crystal	space group	system	method	remark	result
Bi2NiTiO6	R3, #146	(11-20) face, outermost layer 2 O, subsurface O, from the bulk band edges	r2SCAN+U	-	ionization potential 6.71 eV
CrAu4	I4/m, #87	neutral missing Au atom, Au-rich	r2SCAN	-	ΔEf without atomic relaxation 0.93 eV; ΔM_tot 0.0 μ_B
Sm3Tl5	Cmcm	(110) surface, ending in Tl over Sm	r2SCAN	-	outward shift δz of outer Tl atoms with respect to mid-slab -0.17 Å
InGa3As4	P-43m, #215	(2 1 0) face, outermost layer half a layer of Ga, subsurface As, Ga (out of InGa) and As, from the bulk band edges	HSE06	-	ionization potential 4.99 eV
wurtzite ZnO	P63mc	Ag on Zn's site next to N on O's site	HSE06	-	Eb (> 0 is attractive) for (Ag_{Zn}–N_{O})^{2+} from Ag_{Zn}^{0} + N_{O}^{2+} 2.09 eV; Eb (> 0 is attractive) for (Ag_{Zn}–N_{O})^{0} from Ag_{Zn}^{0} + N_{O}^{0} 0.87 eV; Eb (> 0 is attractive) for (Ag_{Zn}–N_{O})^{1-} from Ag_{Zn}^{1-} + N_{O}^{0} 0.74 eV
NaBeAs	P63/mmc, #194	(10-10) face, outermost layer half a layer of Na, subsurface BeAs	r2SCAN	-	E_surf 0.91 J m⁻²
hafnium triselenide	P21/m, #11	substitutional As on the Se site, site 2e at 0.61 0.25 0.83	DD-RSH-CAM	further charges may be stable	(1+/3+) charge transition level above the VBM 0.02 eV; (1+/3+) charge transition level below the CBM 1.00 eV; (0/1+) charge transition level above the VBM 0.21 eV; (0/1+) charge transition level below the CBM 0.80 eV; (1-/0) charge transition level above the VBM 0.64 eV; (1-/0) charge transition level below the CBM 0.38 eV
Rb2Se3	Cmc21, #36	(0 1 0) face, outermost layer Se, subsurface 2 Se, from the bulk band edges	HSE06	-	ionization potential 5.22 eV
(AsxNi1−x)2Se3 (x = 0.9585)	P21/c, #14	substitutionally disordered alloy	r2SCAN+rVV10	-	mean atomic volume 25.7 Å^3/atom
ZrMnIr	Imma	(001) surface, ending in 2 Mn over Zr	r2SCAN	-	WF 3.82 eV
orthorhombic BeSiN2	Pna21	Fe on Be's site	r2SCAN with HSE06 band edges	-	(2-/1-) charge transition level above the VBM 5.94 eV; (2-/1-) charge transition level below the CBM 0.56 eV
BaIn2Se4	Fddd	Mg on In's site, site 32h at 0.09 0.3 0.25	r2SCAN+rVV10 with HSE06 band edges	further charges may be stable	zero-phonon energy for electron capture at a centre of charge 0 2.11 eV; reorganization energy for electron capture by the q = 0 defect 0.64 eV; mean phonon energy ħω for electron capture at q = 0 18 meV; S (Huang–Rhys, lower bound) for e⁻ capture at q = 0 36.2; classical NMP barrier (e⁻ capture, initial charge state 0) 0.84 eV; peak photon energy emitted if electron capture by the 0 charge state is radiative 1.47 eV
Ca2ZrTiGe2O10	P-1	(10-1) surface, ending in Ca over O, from the bulk band edges	r2SCAN	-	electron affinity 2.91 eV
Y3Mg2Ir2PtZn	Amm2, #38	(0 1 0) face, outermost layer Y, subsurface Ir	r2SCAN	-	WF 3.13 eV
Mg3Hg2Se5	I-4m2, #119	(0 0 1) face, outermost layer half a layer of Hg, subsurface Se and Hg and, on the other side, outermost layer half a layer of Hg, subsurface Se and Mg	r2SCAN+rVV10	-	averaged surface energy E_surf 0.27 J m⁻²; directionally averaged mean tensile surface stress f 0.2 N/m
D019 Mn3Ga	P63/mmc	neutral Mn vacancy, Mn-rich	r2SCAN	-	formation energy E_f 1.04 eV
BaNb5O8	P4/m, #83	(1 0 0) face, outermost layer half a layer of Ba, subsurface O	r2SCAN	-	E_surf 1.07 J m⁻²
Sc4GeS3	I4/mmm, #139	(0 0 1) face, outermost layer Sc2S2, subsurface Sc2GeS	r2SCAN	-	WF 2.67 eV
brownmillerite Sr2ScGaO5	-	Sc on the Ga site, in the growth that favours it most	r2SCAN with HSE06 band edges	-	midgap formation energy 0.43 eV
hafnium silicate	I41/amd, #141	diffusion of interstitial C, zircon-type, q = -2	HSE06	-	ΔEm ([1 0 0] direction) 1.37 eV
Ba2ZrTiO6	Fm-3m, #225	substitutional La on the Ba site	r2SCAN with HSE06 band edges	further charges may be stable	(0/1+) charge transition level above the VBM 3.80 eV; (0/1+) charge transition level below the CBM 0.07 eV
Ta2Co2AlSb	I-42d, #122	(0 0 1) face, outermost layer half a layer of Co, subsurface Ta2AlSb	r2SCAN	-	direction-averaged surface stress (tensile positive) 2.3 N/m
magnesium cyanamide	R-3m, #166	substitutional Li on the Mg site	r2SCAN with HSE06 band edges	further charges may be stable	number of unpaired electrons in the 0 charge state 1; number of unpaired electrons in the -1 charge state 0.00
Sr4SbAsO	I4mm, #107	substitutional Se on the As site, in the growth that favours it most	r2SCAN+rVV10 with HSE06 band edges	-	defect formation energy of the +1 charge state for EF at the valence band edge -1.03 eV; defect formation energy of the 0 charge state for EF at the valence band edge 0.69 eV